Computed values

Crystal & Symmetry & Method & Remark & Highest Γ-point phonon frequency [1/cm] \\
\hline
LaPtPb3 & I4mm & DFT (PBEsol) & without LO-TO splitting & 162 \\